DFT results

CaAg₂Ge₂ [I4/mmm, no. 139], (100) surface, film thickness 4.3 Å by r²SCAN (remark: doubtful) -> average DOS within approximately ±0.2 eV of the Fermi level 0.602 states/eV per atom
VSn₂S₆ [R3̄, no. 148], 2D sheet, 1L nanosheet by LDA -> average DOS within approximately ±0.2 eV of the Fermi level 0.336 states/eV per atom
La₃Bi₇ [Cmmm, no. 65], (010) surface, film thickness 13.1 Å by LDA -> average DOS within approximately ±0.2 eV of the Fermi level 0.536 states/eV per atom
Pd8CuGe2 [Immm], (001) surface, 17.2 Å film by SOGGA -> average DOS within approximately ±0.2 eV of the Fermi level 0.554 states/eV per atom
Ni₃CuAl₂ [Cmmm, no. 65] by HSE12s -> average DOS within approximately ±0.2 eV of the Fermi level 0.320 states/eV per atom
BaAg₅Ga₂ [Immm, no. 71], (010) surface, film thickness 7.5 Å by r²SCAN (remark: doubtful) -> average DOS within approximately ±0.2 eV of the Fermi level 0.450 states/eV per atom
MgNi₄Ga₃ [R3̄m, no. 166], (101̄0) surface, film thickness 4.7 Å by r²SCAN+rVV10 (remark: doubtful: the cells may differ in a second way, such as a distortion that only some of them made, so their differences needn't come from the stated change) -> average DOS within approximately ±0.2 eV of the Fermi level 0.585 states/eV per atom
Sr₂AgGa [P4/mmm, no. 123], (110) surface, film thickness 5.4 Å by v2-sregTM (remark: doubtful) -> average DOS within approximately ±0.2 eV of the Fermi level 0.493 states/eV per atom
Rb₂TaCl₆ [Fm3̄m, no. 225], (111) surface, film thickness 23.0 Å by TASK -> average DOS within approximately ±0.2 eV of the Fermi level 1.147 states/eV per atom
Zr4AuAs [P4/mcc], (101) surface, 8.4 Å film by r²SCAN+SOC -> average DOS within approximately ±0.2 eV of the Fermi level 0.923 states/eV per atom
LaAu₂ZnGa [I4̄m2, no. 119], (100) surface, film thickness 4.3 Å by r²SCAN -> average DOS within approximately ±0.2 eV of the Fermi level 1.168 states/eV per atom
W₆Ag [R3̄, no. 148] by HISS -> average DOS within approximately ±0.2 eV of the Fermi level 0.318 states/eV per atom
Y₃Au₂Ga [P4/mmm, no. 123], (110) surface, film thickness 7.5 Å by r²SCAN -> average DOS within approximately ±0.2 eV of the Fermi level 0.871 states/eV per atom
BaScSi [P4/nmm, no. 129], (100) surface, film thickness 11.9 Å by WC -> average DOS within approximately ±0.2 eV of the Fermi level 1.093 states/eV per atom
PtPdSe4 [C2/m] by rVV10 -> average DOS within approximately ±0.2 eV of the Fermi level 0.369 states/eV per atom
Ni₃Fe [R3̄m, no. 166], (112̄0) surface, film thickness 3.7 Å by r²SCAN -> average DOS within approximately ±0.2 eV of the Fermi level 0.824 states/eV per atom, spin polarisation of the electronic states near the Fermi level -62.92 %, largest local spin magnetic moment μ_spin 3.170 Bohr magnetons
RuCoGaGe [F4̄3m, no. 216], (110) surface, film thickness 10.4 Å by r²SCAN+rVV10 -> average DOS within approximately ±0.2 eV of the Fermi level 0.452 states/eV per atom
Mg₄Zr₅ [I4/mmm, no. 139], (100) surface, film thickness 4.7 Å by HSE12s -> average DOS within approximately ±0.2 eV of the Fermi level 0.816 states/eV per atom
MgAl₂B₆ [P6/mmm, no. 191], (101̄0) surface, film thickness 18.2 Å by PBEsol -> average DOS within approximately ±0.2 eV of the Fermi level 0.143 states/eV per atom
Rb₄PtAs₂ [R3̄m, no. 166], (112̄0) surface, film thickness 14.5 Å by HSE06 -> average DOS within approximately ±0.2 eV of the Fermi level 0.630 states/eV per atom
Ru2PtGa3 [Cmmm], (010) surface, 12.7 Å film by r²SCAN -> average DOS within approximately ±0.2 eV of the Fermi level 0.387 states/eV per atom
MgPdF4 [Cmmm], (010) surface, 13.3 Å film by HSE06 -> average DOS within approximately ±0.2 eV of the Fermi level 0.270 states/eV per atom
RuNi5Al6 [Cmmm], (010) surface, 12.3 Å film by r²SCAN -> average DOS within approximately ±0.2 eV of the Fermi level 0.475 states/eV per atom
PtNi₅ [P4/mmm, no. 123], (110) surface, film thickness 10.9 Å by r²SCAN -> average DOS within approximately ±0.2 eV of the Fermi level 1.178 states/eV per atom, spin polarisation of the electronic states near the Fermi level -75.14 %, largest local spin magnetic moment μ_spin 0.977 Bohr magnetons
NaSmTe₂ [R3̄m, no. 166] by r²SCAN (remark: doubtful: the cell isn't fully relaxed) -> average DOS within approximately ±0.2 eV of the Fermi level 0.709 states/eV per atom, average Fermi velocity 1.566 10⁵ m/s, spin polarisation of the electronic states near the Fermi level 78.98 %, largest local spin magnetic moment μ_spin 5.149 Bohr magnetons
Fe₃Co₂Pd [P4/mmm, no. 123] by r²SCAN -> average DOS within approximately ±0.2 eV of the Fermi level 0.424 states/eV per atom, spin polarisation of the electronic states near the Fermi level -42.28 %, largest local spin magnetic moment μ_spin 3.209 Bohr magnetons
AuBi₂Sb [R3̄m, no. 166], (101̄0) surface, film thickness 7.4 Å by HSE06 -> average DOS within approximately ±0.2 eV of the Fermi level 0.224 states/eV per atom
PuOBr [P4/nmm, no. 129], (100) surface, film thickness 10.1 Å by PBEsol (remark: doubtful) -> average DOS within approximately ±0.2 eV of the Fermi level 1.880 states/eV per atom, spin polarisation of the electronic states near the Fermi level 100 %
WCoPt [Imm2] by r²SCAN -> average DOS within approximately ±0.2 eV of the Fermi level 0.708 states/eV per atom, average Fermi velocity 4.342 10⁵ m/s
La₄AuAg₂Ga [R3̄m, no. 166], (101̄0) surface, film thickness 4.6 Å by PBEsol (remark: doubtful) -> average DOS within approximately ±0.2 eV of the Fermi level 1.285 states/eV per atom
CuSe₂ [P6₃/mmc, no. 194], (0001) surface, film thickness 9.7 Å by SCAN+rVV10 -> average DOS within approximately ±0.2 eV of the Fermi level 0.919 states/eV per atom
Sc3Rh2Al [P4/mmm], (110) surface, 6.8 Å film by HISS (remark: doubtful) -> average DOS within approximately ±0.2 eV of the Fermi level 0.484 states/eV per atom